Simulation summary

Crystal  Symmetry  System  Functional  Remark  Result  lab value
hexagonal Al1 O1 Ti2  P6_3/mmc  -  mBEEF  -  DOS within ~0.2 eV of EF 0.631 states/eV per atom  -
tetragonal Mo1 Pd1 Ti2  P4/mmm  -  HSE  -  formation energy per atom -0.47 eV/atom  -
rhombohedral Ba1 Pd1 Zn2  R-3m  ε_biax = +3.6% in the (0001) plane, all other strains zero  PET-OMAD-S (machine-learned potential)  without LO-TO splitting  highest Γ-point phonon frequency 146 1/cm  -
cubic Ag2 Mg1 Zn1  Fm-3m  -  DFT-LDA  -  calculated bandgap 0.00 eV  -
tetragonal Al4 C2 S1 Se1  I-4  [100]–[001] shear strain: +3.6%  r²SCAN  -  low-frequency dielectric constant 10.4  -
hcp Ag  P63/mmc  +0.75% shear strain between [11-20] and [0001]  GGA-PBEsol  -  lowest zone-center optical phonon frequency (negative if imaginary) 68.56 1/cm  -
orthorhombic Cd1 Mg1 S6 Zn4  Pmm2  -  PET-OMat-S+D3(BJ) (machine-learned potential)  -  bulk modulus K 70 GPa  -
monoclinic Ge3 Si1 Ti1 V1  C2  -  GGA-PBEsol  -  bulk modulus K 144 GPa  -
orthorhombic Co1 Ge2 Ir1  Pmn2_1  uniaxial strain ∥ [010]: +2%  r²SCAN  -  DOS within ~0.2 eV of EF 0.681 states/eV per atom; energy difference ΔE with respect to the unstrained lattice 2.440 meV/atom; uniaxial normal stress (compression negative) 2.663 GPa  -
rhombohedral F6 Ni1 Rh1  R-3  +2.4% biaxial strain parallel to (0001)  GGA-PBEsol  -  lowest zone-center optical phonon frequency (negative if imaginary) 130.5 1/cm  -
orthorhombic Cd2 Mg2 S1 Se2 Te1  Amm2  -  GGA-PBEsol  doubtful  low-frequency dielectric constant 9.1  -
rhombohedral Au1 La1 Pt1 Zn1  R3m  -  r²SCAN  -  basal-plane resistivity due to electron-phonon scattering at 300 K 15.01 uOhm cm; phonon-limited resistivity along the c axis at 300 K 31.94 uOhm cm; dimensionless electron–phonon coupling λel-ph 0.388; average distance an electron travels between collisions at 300 K 8.404 nm  -
monoclinic Cs3 In1 O6 Tl2  C2/m  -  DFT-LDA  -  me* 0.28 mₑ  -
Sr2GaSi3  Pmm2  -  r2SCAN+SOC  -  volume per atom 23.2 A^3/atom  -
Pd2CuSn  I4/mmm  -  GGA-PBEsol  -  bulk modulus K 168 GPa  -
monoclinic Cd1 Mg3 S2 Te3 Zn1  Cm  -  PET-OMAD-S+D3(BJ) (machine-learned potential)  -  volume per atom 26.8 A^3/atom  -
monoclinic Au1 Cl2 K1  C2/m  -  r²SCAN  -  volume per atom 37.7 A^3/atom  -
trigonal Hg2 Mg1 Te8 Zn5  P3m1  -  M06-2X  -  calculated bandgap 3.71 eV  -
rocksalt chromium monocarbide  -  +1.6% biaxial strain parallel to (110)  DFT-LDA  -  net magnetization 0.00 μB per atom  -
trigonal K1 Rh1 Te2  P-3m1  -  PET-OMat-S (machine-learned potential)  -  VRH shear modulus G 21.57 GPa; Young's modulus E in the Hill approximation 55.15 GPa; C11 83.62 GPa; C12 33.32 GPa; C13 24.13 GPa; C33 54.47 GPa  -
tetragonal Hg1 K2 S4 Si1  I-42m  -  GGA-PBEsol  -  volume per atom 27.5 A^3/atom  -
Ti4ZnInN2  P-6m2  -  optB88-vdW  -  volume per atom 13.9 A^3/atom  -
tetragonal Nb1 Sb1 Ti1  I4mm  -  vdW-DF3-opt2  -  DOS within ~0.2 eV of EF 0.630 states/eV per atom; average band velocity magnitude at EF 3.610 10⁵ m/s  -
trigonal Cd1 Hg4 Mg1 Te6  P3m1  -  r²SCAN  -  calculated density 6.705 g/cc; average nearest-neighbour interatomic distance 2.834 angstrom; a-axis length 4.641 angstrom; c lattice constant 22.64 angstrom; average Hg-site bond length (4 nearest neighbors) 2.846 angstrom  -
cubic Al4 Hf1 Ti1  F-43m  -  DFT-LDA  -  DOS within ~0.2 eV of EF 0.389 states/eV per atom  -
trigonal silver aluminum sulfide  P3m1  -0.8% biaxial strain parallel to (11-20)  HSE06+BSE  -  RI at 589 nm (incl. excitons) 2.985  unstrained AgAlS2 (chalcopyrite, I-42d): refractive index 2.3
cubic Cu1 Hf3 N4  Pm-3m  -  GGA-PBEsol  -  lowest zone-center optical phonon frequency (negative if imaginary) 92.28 1/cm; dimensionless electron–phonon coupling λel-ph 0.398; average distance an electron travels between collisions at 300 K 7.252 nm  -
In5AlN6  P3m1  -  r2SCAN+SOC  -  volume per atom 14.7 A^3/atom  -
orthorhombic Hg1 Se2 Zn1  Pmc2_1  -  Stillinger-Weber (force field)  -  lowest zone-center optical phonon frequency (negative if imaginary) 47.72 1/cm  -
monoclinic Ga3 V2  C2/m  -  r²SCAN  -  calculated bandgap 0.00 eV  -
tetragonal In1 Ni3  I4/mmm  -  HSE  -  C13 156.8 GPa; C33 188.4 GPa; C44 92.58 GPa; Poisson's ratio (Hill) 0.355; longitudinal sound speed in the polycrystalline material 4.979 km/s; aggregate shear-wave velocity VS 2.359 km/s  -
Sr3AsBr3  Pm-3m  -  GGA-PBEsol  -  lowest zone-center optical phonon frequency (negative if imaginary) 30.77 1/cm; average high-frequency dielectric constant 5.056; orientation-averaged phonon thermal conductivity at 300 K 1.868 W m-1 K-1; orientation-averaged phonon thermal conductivity at 300 K for isotopically pure material 1.875 W m-1 K-1; orientationally averaged refractive index in the long-wavelength limit 2.248; birefringence Δn (ne − no) 0.000  -